First-principles data

compound, system, theory, remark, ⁶¹Ni anisotropic hyperfine coupling (A∥ − A_iso)/2 [MHz]
bixbyite yttrium oxide, "point defect Ni_Y, charge 0, spin 1/2, on the Y site with 6 O at a mean 2.28 Å, about Ci symmetry, nucleus: Ni with 4 O at 2.00 Å, part of the defect and with the most spin", DD-PBE0 on HSE06 geometries, "transition-metal guests' couplings missed their lab check; the orbital term is left out, and may be large", -57.6